Calculated properties

Compound, Space group, Case, Method, Result
cubic Ba2IrPtSe6, "Fm-3m, no. 225", under 4 GPa, DFT (r2SCAN), density of electronic states g(E) within roughly 0.2 eV on either side of the Fermi level 1.043 states/eV per atom
trigonal VWCN, "P3m1, no. 156", -, DFT (LDA), density of electronic states g(E) within roughly 0.2 eV on either side of the Fermi level 0.558 states/eV per atom
trigonal ZrTiSe2Te2, "P3m1, no. 156", under 1.5 GPa, rMS-RPBEl, density of electronic states g(E) within roughly 0.2 eV on either side of the Fermi level 0.292 states/eV per atom
cubic LaYAl2, "Fm-3m, no. 225", -, DFT (r2SCAN), density of electronic states g(E) within roughly 0.2 eV on either side of the Fermi level 0.299 states/eV per atom
tetragonal CuBeSe2, "I-42d, no. 122", uniaxial strain ε = -0.5% along [110], EV93, density of electronic states g(E) within roughly 0.2 eV on either side of the Fermi level 0.701 states/eV per atom
tetragonal RuCoAl2, "P4/mmm, no. 123", -, WC, density of electronic states g(E) within roughly 0.2 eV on either side of the Fermi level 0.671 states/eV per atom; average vF 3.892 10⁵ m/s
cubic CaSiSe3, "Pm-3m, no. 221", -, WC, density of electronic states g(E) within roughly 0.2 eV on either side of the Fermi level 0.428 states/eV per atom
Hf2NbSb, P4/mmm, -, DFT (r2SCAN), density of electronic states g(E) within roughly 0.2 eV on either side of the Fermi level 0.576 states/eV per atom; average vF 4.550 10⁵ m/s